compound & symmetry & system & method & remark & result \\
\hline
Zr2Ir2CoNiAl2 & No. 115 & - & PBEsol+DMFT & - & largest lasting moment of a d shell in the paramagnet 0.752 μB; largest instantaneous moment of a d shell 1.539 μB; mass enhancement of the quasiparticles 1.851 \\
Mg2YAs2 & No. 164 & - & optB88-vdW & - & calculated band gap 0.00 eV \\
TiCu2 & No. 63 & (010) surface plane, 6.8 Å film & HSEsol & doubtful: it includes the strain energy of another functional's geometry & surface energy 2.01 J/m² \\
CaTi2In2Ga2 & No. 44 & - & DFT-PBEsol & - & volume 19.4 Å³ per atom \\
HfTiSe3Te & No. 11 & neutral native Se interstitial, 24-atom cell & rVV10 & - & density of states within about 0.4 eV of the Fermi level 0.353 states/eV per atom \\
VCo3 & No. 194 & (0001) surface plane, 6.0 Å film & PBEsol+DMFT & - & largest lasting moment of a d shell in the paramagnet 0.477 μB; largest instantaneous moment of a d shell 1.938 μB; mass enhancement of the quasiparticles 1.728 \\
Ga5P4Sb & No. 8 & neutral Sb on the P site (site 4 of 4), 30-atom cell & DFT-PBEsol & - & calculated gap between filled and empty levels 0.000 eV \\
Hf2Ni2Sn & P42/mnm & (101) surface, 9.7 Å film & DFT-PBEsol & - & density of states within about 0.2 eV of the Fermi level 0.662 states/eV per atom \\